DFT results

At the PET-OMat-S (machine-learned potential) level, D022 VPt3 [I4/mmm] (+0.75% uniaxial strain along [110]) shows an E<sub>strain</sub> of 0.733 meV/atom and an axial stress under uniaxial loading (tensile positive) of 2.046 GPa.

At the PET-OMAD-S (machine-learned potential) level, InTlSe<sub>2</sub> [R3m, No. 160] shows an enthalpy of formation of -0.37 eV/atom.

According to PBEsol, Zr<sub>2</sub>Si<sub>2</sub>TeSe [P4mm, No. 99] (-2% biaxial strain parallel to (110)) has a mean atomic volume of 18.9 Å3/atom.

According to PET-OMAD-S (machine-learned potential), Hf4RhIn [P4/mmm] has a C<sub>44</sub> of 76.06 GPa, an isotropic Poisson ratio (VRH) of 0.331, a longitudinal sound velocity v<sub>l</sub> (polycrystalline) of 3.664 km/s, a v<sub>t</sub> (polycrystal) of 1.843 km/s and a Debye temperature from elastic wave velocities of 226.8 K.

At the HISS level, PbO<sub>2</sub> [Pnnm, No. 58] (pressurized to 3 GPa) (remark: doubtful) shows a theoretical band gap of 1.28 eV. In the lab, PbO2 (β, P42/mnm) at ambient pressure shows an optical gap of 1.7 eV.

At the PBEsol level, brookite TiO2 [Pbca] (+1.6% uniaxial strain along [001], other dimensions held) shows a min. optical phonon freq. at Γ (imag. as negative) of 109.4 cm⁻¹, an orientationally averaged electronic relative permittivity ε<sub>r</sub>,∞ of 7.024 and a static refractive index n(0) averaged over directions of 2.650. Measurements on unstrained TiO2 (brookite, Pbca) find a refractive index of 2.6 (at 589 nm, single value). Measurements on unstrained TiO2 (rutile, P42/mnm) find an electronic permittivity of 7.37 (weighted mean over directions).

According to PBEsol, Fr<sub>3</sub>OI [P6<sub>3</sub>/mmc, No. 194] has an electron effective mass m* of 0.24 m_e.

According to HSE06, V<sub>6</sub>AlGe [Amm2, No. 38] has a theoretical band gap of 0.00 eV.

According to vdW-DF, Cd<sub>2</sub>SbAsS<sub>4</sub>Br<sub>2</sub> [Cm, No. 8] (remark: doubtful) has an electron effective mass m* of 0.45 m_e.

At the PBEsol level, CaV<sub>2</sub>PdO<sub>8</sub> [P-3, No. 147] shows a mean atomic volume of 13.5 Å3/atom.

At the sX-LDA level, tetragonal SiS<sub>2</sub> (-1.6% biaxial strain parallel to (100)) shows a theoretical band gap of 3.61 eV.

At the r²SCAN level, Pd<sub>3</sub>Zn [Pm-3m, No. 221] shows a cell parameter a of 3.872 Å, a ρ of 11.00 g/cc, an average distance from each atom to its closest neighbor of 2.738 Å, a shortest Zn nearest-neighbour distance of 2.738 Å and a longest Zn bond length in the first coordination shell of 2.738 Å.